DFT results

- tetragonal bismuth chloride oxide (P4/nmm): r²SCAN+rVV10 nearest-neighbour bond length d(Bi–O) 2.31 angstrom, nearest-neighbour bond length d(Bi–Cl) 3.05 angstrom
- BGGS (P1), at 600 kelvin: r²SCAN median phonon mean free path for heat conduction 7.5 nm, median group speed of heat-conducting phonon modes 1.9 km s⁻¹, median heat-carrier lifetime 3.2 ps
- CaO3 (Aea2): r²SCAN frequency of the most intense IR-active phonon 256 cm⁻¹, IR intensity of the most intense mode 228 km/mol, ΣI_IR 954 km/mol, frequency of the highest polar LO mode 928 cm⁻¹
- Ga2EuSi2O8 (P-3), at 300 kelvin: r²SCAN 50% thermal conductivity accumulation frequency 52 cm⁻¹, 90% thermal conductivity accumulation frequency 173 cm⁻¹
- MnSiON (Pca21): r²SCAN (remark: has imaginary modes; may be too low, without LO-TO splitting) highest phonon frequency ω_max 890 cm⁻¹
- Zn2GeSiN4 (I-42m): r²SCAN frequency of the most intense IR-active phonon 755 cm⁻¹, IR intensity of the most intense mode 2600 km/mol, ΣI_IR 7350 km/mol, frequency of the highest polar LO mode 882 cm⁻¹
- beta-tantalum oxynitride (P21/c), positive charge carriers (holes): r²SCAN+SOC peak relaxation-time-normalized power factor at 300 K 25 ×10¹⁰ W/(m K² s), peak relaxation-time-normalized power factor at 600 K 58 ×10¹⁰ W/(m K² s), peak relaxation-time-normalized power factor at 900 K 74 ×10¹⁰ W/(m K² s)
- NaCl-type cadmium selenide: r²SCAN scattering efficiency of the strongest Raman line 0 ×10⁻⁹ per cm per sr, Raman efficiency summed over all modes 0 ×10⁻⁹ per cm per sr